Calculated properties

A surface Al atom (bonded to H and 7 Al; 0.1 Å below the adsorbate-free surface's top heavy atom) beside the adsorbed product of the step Et* → CH2=CH2* + H* (earlier: Et is adsorbed alone) on Al(111) (clean surface) (adsorbed at a surface density of 0.91 × 10¹⁴ per cm²) was studied in r2SCAN ΔSCF on r2SCAN+rVV10 geometries (remark: its lab check passed, but had no case like this; the product may have lower forms), where its Al 2p3/2 core-level binding energy (CLBE, Fermi-level reference, aligned to one measured peak) equals 72.66 eV, its ΔE_B(Al 2p3/2) relative to the substrate line equals 0.01 eV, its initial-state Al 2p3/2 chemical shift referenced to the substrate signal equals 0.14 eV and its final-state (screening) contribution to the Al 2p3/2 binding energy shift from the substrate line equals -0.13 eV.